[r2SCAN meta-GGA] Au2EuGeSi (I4mm, tetragonal): volume per atom = 20.0 Å³/atom